Calculated properties

Li2TaNbO6 (R3) by DFT-LDA => computed band-gap energy 3.45 eV
Si (elemental silicon), (111) facet, slab thickness 6.3 Å, H-passivated by HSE06@PBE => computed band-gap energy 2.05 eV; vs experimental value: bulk Si (adamantine, Fd-3m): band gap 1.12 eV (300 K)
ordered Sc0.5Ga0.5N (R-3m), (11-20) facet, film thickness 9.3 Å by DFT-LDA => computed band-gap energy 1.16 eV
Mo3CP2 (R32), (10-10) facet, film thickness 6.2 Å by GGA-PBEsol => computed band-gap energy 0.00 eV